Simulation summary

Within PET-OMat-S (machine-learned potential), zinc metagermanate ilmenite (+1.2% biaxial strain in the (0001) plane) is found to have a cell volume per atom of 10.5 Å³/atom.
Within r²SCAN+SOC, Sn7Ge3PbSi [P3m1] (at 4.5 GPa) is found to have a cell volume per atom of 28.8 Å³/atom.
Zr4V3CrGe4 [C2/m] (at 10 GPa) was studied in HISS, where its cell volume per atom equals 15.5 Å³/atom.
Li2MgI4 [No. 65] was studied in r2SCAN meta-GGA, where its cell volume per atom equals 31.0 Å³/atom.